formula	case	functional	remark	transition-state energy relative to the separated reactants [eV]	activation barrier relative to the adsorbed state [eV]
amorphous SiO<sub>2</sub> with 4.1 OH per 100 Å² of surface	reaction [C2H3O2]* + TiCl4 → Cl* + [C2H3O2]TiCl3 at a full inhibitor layer of acetic acid (bound by AcOH + OH* → C2H3O2* + H2O; 3.4 per nm²), less one molecule per cell,, 1.45 nm² of surface per supercell	ωB97M-V//r²SCAN+rVV10	not checked against measurements; an unconfirmed saddle; one patch of a glass that a learned potential made; the slab has a lower form	0.52	1.39